Calculated properties

With r2SCAN+D3(BJ), we obtain for Al₂Zn₂Ca (P4/nmm) a formation energy of -0.3 eV per atom.

With GGA-PBEsol, we obtain for selenium replacing tellurium in MnTe (I-4m2) (1 in every 16 substituted) a lattice constant a of 4.368 Å, a lattice constant c of 5.966 Å, a mean distance from the doped site to its 4 nearest neighbours of 2.471 Å and a change in volume per atom of -1.535 %.

With PBE0-1/3, we obtain for a neutral scandium monovacancy (3-fold site) in Sc₄N₂Se₃ (C2/m) (supercell size: 27 atoms) (remark: doubtful) a calculated widest gap near the Fermi level of 1.872 eV.

Calculations on Pt₅Co₃Fe₂ (P4/mmm) with HSE yield a density of states within about 0.2 eV of the Fermi level of 0.409 states/eV per atom, a spin polarisation near the Fermi level of -47.89 % and a largest spin moment on one atom of 3.448 μB.

With r²SCAN, we obtain for Rh₂Mn₃Se₈ (C2/m) (remark: not the ground state; doubtful: the average over energy may be far from the value at the Fermi level itself, and can even change the other way) a density of states within about 0.4 eV of the Fermi level of 0.253 states/eV per atom and a spin polarisation near the Fermi level of 54.86 %.

With r²SCAN, we obtain for indium replacing iridium in Ir₃RuLa₂ (P6₃/mmc) (x_In = 16.7%) a density of states within about 0.4 eV of the Fermi level of 0.743 states/eV per atom.

Calculations on a neutral potassium monovacancy (next to 4 Se and 2 Te) in NbK₃Se₂Te₂ (Fmm2) (supercell size: 32 atoms) with r²SCAN yield a mean outward shift of the defect site's first shell of neighbours of 0.089 Å and a largest shift of a host atom of 0.212 Å.

With HSE, we obtain for a (010)-oriented surface of Hg₂CdTe₃ (Cc) (13.8 Å thick) an electron affinity of 4.2 eV.

With LDA, we obtain for the (100) surface of CsCaMnCl6 (C2) (3.5 Å film) (remark: doubtful: it includes the strain energy of another functional's geometry) a surface energy of 0.2 J/m².

With HSEsol, we obtain for a (10-11)-oriented surface of InAg₄ (R-3m) (5.1 Å thick) a density of states within about 0.2 eV of the Fermi level of 0.263 states/eV per atom.

Calculations on a (100)-oriented film of Ga₂CuAsTe₂ (roughly 10 angstroms thick, using the ordered phase's crystallographic axes) with HISS yield an electron affinity of 4.0 eV.

With r2SCAN+D3(BJ), we obtain for a (11-20)-oriented surface of ScO (R-3m) (13.1 Å thick) a work function of 2.7 eV.

Calculations on In6NP3As2 (Cm) with MS-PBEl (remark: doubtful: it includes the strain energy of another functional's geometry) yield a formation energy of -0.1 eV per atom.

With r²SCAN, we obtain for As substituting for Se (site 1 of 3) in Be2ZnSe3 (Cc) (1 in 18) a lattice constant a of 6.545 Å, a lattice constant b of 11.35 Å, a lattice constant c of 6.478 Å, a mean distance from the doped site to its 4 nearest neighbours of 2.322 Å and a change in volume per atom of 0.067 %.

With r²SCAN, we obtain for a (100)-oriented surface of Sr₃BaSb₂O (I4mm) (12.4 Å thick) a work function of 2.8 eV.

With HSE, we obtain for a (110)-oriented surface of BiAu₃Mg₂ (P4/mmm) (7.1 Å thick) (remark: doubtful) a density of states within about 0.2 eV of the Fermi level of 0.322 states/eV per atom.